Calculated properties

When a Cl atom (in ClF; bonded to F, and to O of the surface) of reacted ClF3 (split into ClF2 (on O and Zn) and F (on Zn)) on fluorinated wurtzite-phase ZnO(10-10) carrying 11.9 F/nm² (coverage 0.75 × 10¹⁴ cm⁻²) is calculated with r2SCAN+rVV10 (remark: the surface is metastable, as it has a lower form; other products may be lower), the Cl-F bond distance is 1.66 Å, the distance from adsorbate Cl to the bonded surface O atom is 1.65 Å and the vertical distance above the highest heavy atom of the adsorbate-free surface is -0.3 Å.